* CsAcW2O7 [P4/mmm]: r2SCAN+U energy separation to the next valence band of the same spin 0.00 eV
* Ba2DyO6W [C2/m]: r2SCAN+U energy separation to the next valence band of the same spin 2.28 eV
* LiO5V2 [Pnma]: r2SCAN+U energy separation to the next valence band of the same spin 0.00 eV
* O8P2ScV [C2/m]: r2SCAN+U energy separation to the next valence band of the same spin 0.49 eV